Calculated properties

[r2SCAN] Br₂LiY in P6₃/mmc, No. 194: net moment = 0.0 μB/atom